First-principles data

crystal, space group, method, elastic tensor component C46 [GPa]
WO(P2O7), "C2/m, #12", r²SCAN+rVV10, -12.7